intermetallic IrMn<sub>2</sub>Al<sub>3</sub> (space group P4/mmm, no. 123); PBEsol+SOC; net magnetization: 0.58 Bohr magnetons per atom
Zn2MnSrBaAs2O2 (space group I4mm), +1% biaxial (001) strain at constant perpendicular cell length; HSE; net magnetization: 0.55 Bohr magnetons per atom
UCu<sub>2</sub>P<sub>2</sub>O<sub>10</sub> (space group C2/m, no. 12), biaxial ε<sub>∥</sub> = +3%, (010) plane; r²SCAN; net magnetization: 0.00 Bohr magnetons per atom
CuAl2-type FeGe<sub>2</sub>; DFT-LDA; net magnetization: 0.32 Bohr magnetons per atom
D019 Fe<sub>3</sub>Ga; WC; net magnetization: 1.56 Bohr magnetons per atom
scandium molybdenum sulfide (Sc<sub>2</sub>MoS) (space group R-3m, no. 166); MGGAC; net magnetization: 0.40 Bohr magnetons per atom
FeGe<sub>4</sub>S<sub>2</sub>Te<sub>3</sub> (space group Cm, no. 8); r²SCAN; net magnetization: 0.34 Bohr magnetons per atom
intermetallic Pu<sub>2</sub>Co (space group P-62m, no. 189), biaxial ε<sub>∥</sub> = +3.6%, (0001) plane; DFT-LDA; net magnetization: 3.41 Bohr magnetons per atom
intermetallic Co<sub>7</sub>Al (space group Fm-3m, no. 225), biaxial ε<sub>∥</sub> = +0.75%, (001) plane; AM05; net magnetization: 1.12 Bohr magnetons per atom
zinc chromium sulfide (Zn<sub>2</sub>CrS<sub>4</sub>) (space group Aem2, no. 39); r2SCAN+rVV10; net magnetization: 0.29 Bohr magnetons per atom
CdCeCu2 (space group P63/mmc); MS1; net magnetization: 0.28 Bohr magnetons per atom
titanium niobium telluride (Ti<sub>2</sub>NbTe<sub>4</sub>) (space group C2/m, no. 12), biaxial ε<sub>∥</sub> = +2.25%, (001) plane; r²SCAN; net magnetization: 0.39 Bohr magnetons per atom
manganese iron gallium oxide (Mn<sub>6</sub>FeGaO<sub>2</sub>) (space group Fm-3m, no. 225); GGA-PBEsol (remark: doubtful: the run may have ended in a false, metastable or unconverged electronic or spin state); net magnetization: 1.90 Bohr magnetons per atom
Hf4Fe3Pt (space group Pmmm), spins alternating (100) planes; GGA-PBEsol; net magnetization: 0.00 Bohr magnetons per atom
trirutile Ta<sub>2</sub>VO<sub>6</sub>, (001)-plane biaxial strain: +3%, cell clamped out of plane; DFT-LDA (remark: not the ground state); net magnetization: 0.33 Bohr magnetons per atom
layered LiCrO<sub>2</sub> (space group R-3m, no. 166), alternating spin-up and spin-down (10-11) planes; PBEsol+U; net magnetization: 0.00 Bohr magnetons per atom